RPBE//r2SCAN+rVV10 run on amorphous HfO₂ with an unpassivated surface, etch step *OH + *OH → *O + H2O(g) (H2O forming from OH and a neighbouring OH; once the site has reacted with 2 HBr), surface area of 1.19 nm² per cell (remark: not checked against measurements; a higher saddle may lie on the way; one patch of a glass that a learned potential made; the initial surface may have a lower form) finished: overall activation barrier including product desorption (maximum energy increase from any state to a subsequent one) = 1.27 eV
HSE06-D3(BJ)//r2SCAN+rVV10 run on fluorine-passivated wurtzite ZnO(101̄0) with 11.9 fluorine atoms per nm², ligand transfer F* + ZrCl4 → Cl* + ZrFCl3, which hands Cl to a top Zn atom (originally bonded to 4 F and 1 O), surface area of 1.34 nm² per cell (remark: r2SCAN+rVV10 missed its lab check on barriers; a higher saddle may lie on the way; a more strongly bound state lies off this path; the surface is metastable, as it has a lower form) finished: overall activation barrier including product desorption (maximum energy increase from any state to a subsequent one) = 1.53 eV